Computed values

| Formula | Symmetry | Method | Remark | Result |
|---|---|---|---|---|
| Zn2PdNi | No. 123 | PET-OMat-S (machine-learned potential) | - | elastic constant C44 86.06 GPa; Poisson's ratio (Voigt–Reuss–Hill average) 0.328; longitudinal sound speed in the polycrystalline material 4.839 km s⁻¹; transverse acoustic velocity v_T in polycrystalline form 2.448 km s⁻¹; Debye temperature Θ_D from the average sound velocity 344.6 K |
| InLa2Zn3Al4 | No. 115 | PET-MAD-S 1.6 (machine-learned potential) | - | elastic constant C44 52.46 GPa; Poisson's ratio (Voigt–Reuss–Hill average) 0.264; longitudinal sound speed in the polycrystalline material 4.820 km s⁻¹; transverse acoustic velocity v_T in polycrystalline form 2.731 km s⁻¹; Debye temperature Θ_D from the average sound velocity 330.3 K |
| Cs3SbF6 | No. 146 | PET-MAD-S 1.6 (machine-learned potential) | - | elastic constant C44 5.42 GPa; frequency of the highest optical mode at Γ in the computed cell 462.8 cm^-1; Poisson's ratio (Voigt–Reuss–Hill average) 0.394; longitudinal sound speed in the polycrystalline material 2.665 km s⁻¹; transverse acoustic velocity v_T in polycrystalline form 1.117 km s⁻¹; Debye temperature Θ_D from the average sound velocity 131.3 K |
| YSc2InN4 | No. 139 | PET-MAD-S 1.6 (machine-learned potential) | - | elastic constant C44 127.5 GPa; Poisson's ratio (Voigt–Reuss–Hill average) 0.225; longitudinal sound speed in the polycrystalline material 7.738 km s⁻¹; transverse acoustic velocity v_T in polycrystalline form 4.608 km s⁻¹; Debye temperature Θ_D from the average sound velocity 653.0 K |
| CaGeIn4O8 | No. 160 | SevenNet-0 (machine-learned potential) | - | elastic constant C44 19.56 GPa; Poisson's ratio (Voigt–Reuss–Hill average) 0.370; longitudinal sound speed in the polycrystalline material 4.717 km s⁻¹; transverse acoustic velocity v_T in polycrystalline form 2.143 km s⁻¹; Debye temperature Θ_D from the average sound velocity 294.6 K |
| Ti2Cu2InGa | P-6m2 | PET-OMAD-S (machine-learned potential) | - | elastic constant C44 53.90 GPa; Poisson's ratio (Voigt–Reuss–Hill average) 0.291; longitudinal sound speed in the polycrystalline material 5.073 km s⁻¹; transverse acoustic velocity v_T in polycrystalline form 2.754 km s⁻¹; Debye temperature Θ_D from the average sound velocity 370.0 K |
| ordered HgS0.4Te0.6 | No. 160 | PET-OMat-S (machine-learned potential) | - | elastic constant C44 11.09 GPa; Poisson's ratio (Voigt–Reuss–Hill average) 0.347; longitudinal sound speed in the polycrystalline material 2.722 km s⁻¹; transverse acoustic velocity v_T in polycrystalline form 1.319 km s⁻¹; Debye temperature Θ_D from the average sound velocity 137.8 K |
| InB3P3Sb | P3m1 | SevenNet-0 (machine-learned potential) | - | elastic constant C44 22.70 GPa; Poisson's ratio (Voigt–Reuss–Hill average) 0.343; hardness (Vickers, empirical estimate) 4.481 GPa; longitudinal sound speed in the polycrystalline material 5.153 km s⁻¹; transverse acoustic velocity v_T in polycrystalline form 2.522 km s⁻¹; Debye temperature Θ_D from the average sound velocity 334.0 K |
| HfZnNiAl | P63mc | MACE-MPA-0 (machine-learned potential) | - | elastic constant C44 72.02 GPa; Poisson's ratio (Voigt–Reuss–Hill average) 0.271; longitudinal sound speed in the polycrystalline material 5.206 km s⁻¹; transverse acoustic velocity v_T in polycrystalline form 2.916 km s⁻¹; Debye temperature Θ_D from the average sound velocity 388.6 K |
| Zr2Ta2Pt | No. 139 | PET-OMAD-S (machine-learned potential) | - | elastic constant C44 65.77 GPa; Poisson's ratio (Voigt–Reuss–Hill average) 0.342; longitudinal sound speed in the polycrystalline material 4.128 km s⁻¹; transverse acoustic velocity v_T in polycrystalline form 2.022 km s⁻¹; Debye temperature Θ_D from the average sound velocity 255.6 K |
| ordered Cd0.8Zn0.2S0.2Se0.8 | No. 160 | MACE-MPA-0 (machine-learned potential) | - | elastic constant C44 12.31 GPa; Poisson's ratio (Voigt–Reuss–Hill average) 0.351; longitudinal sound speed in the polycrystalline material 3.522 km s⁻¹; transverse acoustic velocity v_T in polycrystalline form 1.686 km s⁻¹; Debye temperature Θ_D from the average sound velocity 185.7 K |
| Ta2NbWSe6 | No. 146 | PET-OMAD-S (machine-learned potential) | doubtful: the cell is unstable against strain in DFT | elastic constant C44 109.3 GPa; Poisson's ratio (Voigt–Reuss–Hill average) 0.285; longitudinal sound speed in the polycrystalline material 4.636 km s⁻¹; transverse acoustic velocity v_T in polycrystalline form 2.544 km s⁻¹; Debye temperature Θ_D from the average sound velocity 313.4 K |
| Rb2TeO4 | No. 139 | PET-OMat-S (machine-learned potential) | - | elastic constant C44 12.98 GPa; Poisson's ratio (Voigt–Reuss–Hill average) 0.238; longitudinal sound speed in the polycrystalline material 4.153 km s⁻¹; transverse acoustic velocity v_T in polycrystalline form 2.434 km s⁻¹; Debye temperature Θ_D from the average sound velocity 312.5 K |
| Mg2NbCu3 | No. 123 | MACE-MPA-0 (machine-learned potential) | - | elastic constant C44 71.07 GPa; Poisson's ratio (Voigt–Reuss–Hill average) 0.323; longitudinal sound speed in the polycrystalline material 4.586 km s⁻¹; transverse acoustic velocity v_T in polycrystalline form 2.345 km s⁻¹; Debye temperature Θ_D from the average sound velocity 315.1 K |
| LaAuPb | P63mc | PBEsol | - | elastic constant C44 45.02 GPa; Poisson's ratio (Voigt–Reuss–Hill average) 0.285; longitudinal sound speed in the polycrystalline material 3.232 km s⁻¹; transverse acoustic velocity v_T in polycrystalline form 1.773 km s⁻¹; Debye temperature Θ_D from the average sound velocity 197.8 K |
| SrNi2Si | No. 166 | PET-OMat-S (machine-learned potential) | - | elastic constant C44 14.69 GPa; Poisson's ratio (Voigt–Reuss–Hill average) 0.312; longitudinal sound speed in the polycrystalline material 4.767 km s⁻¹; transverse acoustic velocity v_T in polycrystalline form 2.490 km s⁻¹; Debye temperature Θ_D from the average sound velocity 313.4 K |
| Zr4GeC2As | No. 187 | PET-OMAD-S (machine-learned potential) | - | elastic constant C44 117.8 GPa; Poisson's ratio (Voigt–Reuss–Hill average) 0.257; longitudinal sound speed in the polycrystalline material 6.163 km s⁻¹; transverse acoustic velocity v_T in polycrystalline form 3.526 km s⁻¹; Debye temperature Θ_D from the average sound velocity 462.1 K |
| CsSrP | P4/nmm | PET-OMat-S+D3(BJ) (machine-learned potential) | - | elastic constant C44 4.17 GPa; Poisson's ratio (Voigt–Reuss–Hill average) 0.317; longitudinal sound speed in the polycrystalline material 2.918 km s⁻¹; transverse acoustic velocity v_T in polycrystalline form 1.512 km s⁻¹; Debye temperature Θ_D from the average sound velocity 150.1 K |
| Hf2TlN | P63/mmc | PET-OMat-S (machine-learned potential) | - | elastic constant C44 72.17 GPa; Poisson's ratio (Voigt–Reuss–Hill average) 0.288; longitudinal sound speed in the polycrystalline material 4.035 km s⁻¹; transverse acoustic velocity v_T in polycrystalline form 2.200 km s⁻¹; Debye temperature Θ_D from the average sound velocity 282.9 K |
| SnB2TiO6 | No. 148 | MACE-MPA-0 (machine-learned potential) | - | elastic constant C44 28.17 GPa; Poisson's ratio (Voigt–Reuss–Hill average) 0.327; longitudinal sound speed in the polycrystalline material 6.472 km s⁻¹; transverse acoustic velocity v_T in polycrystalline form 3.280 km s⁻¹; Debye temperature Θ_D from the average sound velocity 485.9 K |
| Zr2TaVN4 | P3m1 | PBEsol | - | elastic constant C44 102.5 GPa; Poisson's ratio (Voigt–Reuss–Hill average) 0.292; longitudinal sound speed in the polycrystalline material 7.239 km s⁻¹; transverse acoustic velocity v_T in polycrystalline form 3.922 km s⁻¹; Debye temperature Θ_D from the average sound velocity 593.4 K |
| Ga4GeP2Se | I-42m | SevenNet-0 (machine-learned potential) | - | elastic constant C44 23.72 GPa; Poisson's ratio (Voigt–Reuss–Hill average) 0.340; longitudinal sound speed in the polycrystalline material 4.274 km s⁻¹; transverse acoustic velocity v_T in polycrystalline form 2.102 km s⁻¹; Debye temperature Θ_D from the average sound velocity 249.2 K |
| Ga4B2PSb5 | P3m1 | MACE-MPA-0 (machine-learned potential) | - | elastic constant C44 25.89 GPa; Poisson's ratio (Voigt–Reuss–Hill average) 0.302; hardness (Vickers, empirical estimate) 4.227 GPa; longitudinal sound speed in the polycrystalline material 4.272 km s⁻¹; transverse acoustic velocity v_T in polycrystalline form 2.276 km s⁻¹; Debye temperature Θ_D from the average sound velocity 262.2 K |
| SrAgTeCl | P4/nmm | PET-OMAD-S (machine-learned potential) | - | elastic constant C44 7.23 GPa; Poisson's ratio (Voigt–Reuss–Hill average) 0.360; longitudinal sound speed in the polycrystalline material 3.054 km s⁻¹; transverse acoustic velocity v_T in polycrystalline form 1.429 km s⁻¹; Debye temperature Θ_D from the average sound velocity 162.6 K |